Calculated properties

Ir7Rh (space group Fm-3m) | WC (remark: doubtful: it includes the strain energy of another functional's geometry) | ΔEf 0.00 eV atom⁻¹
MgTaN2 (space group P4/mmm) | RPA@r2SCAN | ΔEf -1.18 eV atom⁻¹
SbInSe2 (space group R-3m) | DFT (r2SCAN) | ΔEf -0.32 eV atom⁻¹
KNa2TlBrCl3 (space group Pm) | PET-OMat-S+D3(BJ) (machine-learned potential) | ΔEf -1.82 eV atom⁻¹
MgCdSi2P4 (space group I-4) | r2SCAN+D3(BJ)-ATM | ΔEf -0.41 eV atom⁻¹
CaTi2Ir2 (space group I4/mmm) | rSCAN | ΔEf -0.81 eV atom⁻¹
Ti2MoS5Se (space group Cm) | HSE06+D3(BJ) | ΔEf -1.20 eV atom⁻¹
CaPtAl3 (space group I4mm) | DFT (r2SCAN) | ΔEf -0.75 eV atom⁻¹
CaMg5N4 (space group C2) | DFT (LDA) | ΔEf -0.86 eV atom⁻¹
CsKWO2F4 (space group Cm) | DFT (LDA) (remark: doubtful: it includes the strain energy of another functional's geometry) | ΔEf -2.78 eV atom⁻¹
MnAg3S4 (space group I-42m) | MACE-MPA-0 (machine-learned potential) | ΔEf -0.20 eV atom⁻¹
Ta2Mo2CN3 (space group Pmm2) | MACE-MPA-0 (machine-learned potential) | ΔEf -0.58 eV atom⁻¹
GaAl6N3As4 (space group R3m) | PET-MAD-S 1.6 (machine-learned potential) | ΔEf -0.49 eV atom⁻¹
Sr3OTe2 (space group P-3m1) | SevenNet-l3i5 (machine-learned potential) | ΔEf -1.86 eV atom⁻¹
WB4 (space group P63/mmc) | DFT (LDA) | ΔEf -0.27 eV atom⁻¹
CuAlGaO4 (space group Imma) | SOGGA | ΔEf -1.88 eV atom⁻¹
Ag2HfCl6 (space group P-31m) | r2SCAN+D3(BJ) | ΔEf -1.48 eV atom⁻¹
Pb3CdTeS3 (space group Pmmm) | DFT (r2SCAN) | ΔEf -0.56 eV atom⁻¹
CsInSe2 (space group C2/c) | optB88-vdW | ΔEf -0.95 eV atom⁻¹
KLaGeF6 (space group P3) | PET-MAD-S 1.6 (machine-learned potential) | ΔEf -3.41 eV atom⁻¹
AuAlF6 (space group R-3) | DFT (r2SCAN) | ΔEf -2.29 eV atom⁻¹
Co2CuAl (space group I4/mmm) | DFT (r2SCAN) | ΔEf -0.13 eV atom⁻¹
MgY3N (space group Pm-3m) | MACE-MPA-0 (machine-learned potential) | ΔEf -0.74 eV atom⁻¹
GaSBr (space group Pmn21) | optB88-vdW | ΔEf -0.99 eV atom⁻¹
Cu3Ni (space group I4/mmm) | DFT (PBEsol) | ΔEf 0.01 eV atom⁻¹
strontium aluminosilicate (space group P-3) | DFT (PBEsol) | ΔEf -3.09 eV atom⁻¹
SrLa2 (space group I4/mmm) | hybrid DFT (HSE06) (remark: doubtful: it includes the strain energy of another functional's geometry) | ΔEf 0.11 eV atom⁻¹
Sc2Au4ZnGa (space group P4/mmm) | r2SCAN+rVV10 (remark: doubtful: it includes the strain energy of another functional's geometry) | ΔEf -0.65 eV atom⁻¹
Ca2Cu2PAs (space group P-6m2) | hybrid DFT (HSE06) | ΔEf -0.95 eV atom⁻¹
MoRu2Ni (space group P4/mmm) | RPA@r2SCAN | ΔEf 0.01 eV atom⁻¹
BeMn2O3 (space group Imm2) | hybrid DFT (HSE06) (remark: not the ground state) | ΔEf -2.06 eV atom⁻¹
Hf4CN (space group Cmmm) | MS1 | ΔEf -0.94 eV atom⁻¹